First-principles data

* SiS (space group Cmc21), sheet, 2 layers: r²SCAN+D3(BJ) cleavage energy E_cl 0.3 J m⁻²
* Pt2Hf3Se10 (space group C2/m, no. 12), sheet, 1L nanosheet: HSE06+D3 cleavage energy E_cl 0.3 J m⁻²
* AsP (space group P21/m), sheet, 4 layers: rVV10 cleavage energy E_cl 0.4 J m⁻²
* InSe2 (space group C2/m), sheet, 2 layers: r²SCAN+D3(BJ) cleavage energy E_cl 0.3 J m⁻²
* ZnPbTe2 (space group R3m, no. 160), sheet, thickness of 3 layers: HSE06+D3 cleavage energy E_cl 0.2 J m⁻²
* OsOCl2 (space group Immm, no. 71), sheet, thickness of 3 layers: rVV10 cleavage energy E_cl 0.4 J m⁻²
* ZrP2O6F2 (space group P-3m1, no. 164), sheet, 1L nanosheet: SevenNet-l3i5+D3(BJ) (machine-learned potential) cleavage energy E_cl 0.3 J m⁻²
* SnB2O3F2 (space group P31m, no. 157), sheet, thickness of 3 layers: r²SCAN+rVV10 cleavage energy E_cl 2.5 J m⁻²
* ZrSnBr6 (space group C2/m, no. 12), sheet, 1L nanosheet: MACE-MPA-0+D3(BJ) (machine-learned potential) cleavage energy E_cl 0.2 J m⁻²
* Sr2SeBr2 (space group R-3m, no. 166), sheet, thickness of 2 layers: rVV10 cleavage energy E_cl 0.2 J m⁻²
* GaHgTeI (space group P3m1, no. 156), sheet, thickness of 2 layers: r²SCAN+rVV10 cleavage energy E_cl 0.3 J m⁻²
* PdF4 (space group Cmce, no. 64), sheet, 1L nanosheet: r²SCAN+D3(BJ) cleavage energy E_cl 0.3 J m⁻²
* ScI3 (space group R-3, no. 148), sheet, thickness of 4 layers: rVV10 cleavage energy E_cl 0.3 J m⁻²
* PdTaTe2 (space group P2_1/c, no. 14), sheet, 1L nanosheet: r²SCAN+D3(BJ) cleavage energy E_cl 0.5 J m⁻²
* Te2As2S (space group R-3m, no. 166), sheet, thickness of 3 layers: rVV10 cleavage energy E_cl 0.4 J m⁻²
* In2Te5(II), sheet, 1L nanosheet: r²SCAN+D3(BJ) (remark: doubtful: the cells may differ in a second way, such as a distortion that only some of them made, so their differences needn't come from the stated change) cleavage energy E_cl 0.3 J m⁻²
* HfSSe (space group C2/m, no. 12), sheet, thickness of 3 layers: rVV10 cleavage energy E_cl 0.4 J m⁻²
* GdTe3 (space group Cmcm), sheet, 1 layer: rVV10 (remark: doubtful) cleavage energy E_cl 0.5 J m⁻²
* ZrSnTe4 (space group P2/m), sheet, 2 layers: r²SCAN+D3(BJ) cleavage energy E_cl 0.3 J m⁻²
* VCl3 (space group P-31m, no. 162), sheet, 1L nanosheet: rVV10 cleavage energy E_cl 0.3 J m⁻²
* HfVSnS6 (space group Cm), sheet, 2 layers: r²SCAN+D3(BJ) cleavage energy E_cl 0.4 J m⁻²
* ordered HfS1.5Se0.5 (space group Pm, no. 6), sheet, thickness of 3 layers: HSE06+D3 cleavage energy E_cl 0.3 J m⁻²
* ScSeCl (space group Pmmn, no. 59), sheet, thickness of 2 layers: HSE06+D3 cleavage energy E_cl 0.2 J m⁻²
* Zr2TaSnSe8 (space group Pm), sheet, 2 layers: r²SCAN+D3(BJ)-ATM cleavage energy E_cl 0.3 J m⁻²